First-principles data

Task: estimate the DFT (PBE) result for a V$_{\mathrm{S}}^{0}$ center in silver bismuth sulphide in #166 (supercell of 28 atoms).
Answer: average nearest-neighbor outward relaxation at the defect site -0.199 angstrom and maximum displacement of a host atom from its unrelaxed position 0.546 angstrom

Task: estimate the DFT (r2SCAN) result for a V$_{\mathrm{Mo}}^{0}$ center (site 1 of 2) in delta3-molybdenum mononitride (supercell of 32 atoms).
Answer: average nearest-neighbor outward relaxation at the defect site 0.005 angstrom and maximum displacement of a host atom from its unrelaxed position 0.171 angstrom

Task: estimate the PBE+D3(BJ) result for a V$_{\mathrm{Ti}}^{0}$ center in S6 Sn1 Ta1 Ti1 in #156 (supercell of 36 atoms).
Answer: average nearest-neighbor outward relaxation at the defect site 0.014 angstrom and maximum displacement of a host atom from its unrelaxed position 0.111 angstrom

Task: estimate the DFT (r2SCAN) result for a Pb$_{\mathrm{Si}}^{0}$ center in Ge2 Pb1 Si1 in #31 (supercell of 32 atoms).
Answer: average nearest-neighbor outward relaxation at the defect site 0.238 angstrom and maximum displacement of a host atom from its unrelaxed position 0.258 angstrom

Task: estimate the DFT (r2SCAN) result for a Sc$_{\mathrm{Al}}^{0}$ center in Al1 N3 Sc2 in #11 (supercell of 24 atoms).
Answer: average nearest-neighbor outward relaxation at the defect site 0.071 angstrom and maximum displacement of a host atom from its unrelaxed position 0.111 angstrom

Q: What does DFT (PBE) give for a V$_{\mathrm{In}}^{0}$ center in In1 N3 Sc2 in #12 (supercell of 24 atoms)?
A: The average nearest-neighbor outward relaxation at the defect site is 0.095 angstrom and the maximum displacement of a host atom from its unrelaxed position is 0.111 angstrom.

Task: estimate the PBE+D3(BJ) result for a Se$_{\mathrm{S}}^{0}$ center (site 4 of 4) in Mo1 S2 Se2 Ti1 in #156 (supercell of 36 atoms).
Answer: average nearest-neighbor outward relaxation at the defect site 0.051 angstrom and maximum displacement of a host atom from its unrelaxed position 0.058 angstrom

Q: What does DFT (PBE) give for a V$_{\mathrm{Nb}}^{0}$ center in Li2 Nb1 O6 Ta1 in #146 (supercell of 40 atoms)?
A: The average nearest-neighbor outward relaxation at the defect site is 0.322 angstrom and the maximum displacement of a host atom from its unrelaxed position is 0.601 angstrom.

Task: estimate the DFT (PBE) result for a V$_{\mathrm{Co}}^{0}$ center in Co4 Lu1 Y1 in #216 (supercell of 24 atoms).
Answer: average nearest-neighbor outward relaxation at the defect site 0.034 angstrom and maximum displacement of a host atom from its unrelaxed position 0.063 angstrom

Q: What does DFT (PBEsol) give for a neutral Co vacancy (site 2 of 2) in Co2PtCu2Al5 in P4mm (40-atom cell)?
A: The average nearest-neighbor outward relaxation at the defect site is -0.062 angstrom and the maximum displacement of a host atom from its unrelaxed position is 0.080 angstrom.

Task: estimate the DFT (PBE) result for a neutral O vacancy in rhombohedral LaAlO3 in R-3c (40-atom cell).
Answer: average nearest-neighbor outward relaxation at the defect site 0.011 angstrom and maximum displacement of a host atom from its unrelaxed position 0.055 angstrom

Q: What does DFT (PBE) give for an Al$_{\mathrm{As}}^{0}$ center (site 1 of 3) in Al3 As2 P1 in #21 (supercell of 24 atoms)?
A: The average nearest-neighbor outward relaxation at the defect site is 0.097 angstrom and the maximum displacement of a host atom from its unrelaxed position is 0.115 angstrom.

Task: estimate the r²SCAN+D3(BJ) result for a neutral Ta-on-Mo antisite in TaMoS2Se2 in R3m (24-atom cell).
Answer: average nearest-neighbor outward relaxation at the defect site 0.021 angstrom and maximum displacement of a host atom from its unrelaxed position 0.029 angstrom

Task: estimate the DFT (PBEsol) result for a V$_{\mathrm{Ge}}^{0}$ center (site 2 of 7) in Ge7 Pb1 in #156 (supercell of 32 atoms).
Answer: average nearest-neighbor outward relaxation at the defect site -0.429 angstrom and maximum displacement of a host atom from its unrelaxed position 0.465 angstrom

Task: estimate the DFT (PBE) result for a V$_{\mathrm{Si}}^{0}$ center in 2H-carborundum (supercell of 36 atoms).
Answer: average nearest-neighbor outward relaxation at the defect site 0.198 angstrom and maximum displacement of a host atom from its unrelaxed position 0.201 angstrom

Task: estimate the DFT (PBEsol) result for a V$_{\mathrm{Cr}}^{0}$ center in manganese thiochromite in #227 (supercell of 28 atoms).
Answer: average nearest-neighbor outward relaxation at the defect site 0.116 angstrom and maximum displacement of a host atom from its unrelaxed position 0.137 angstrom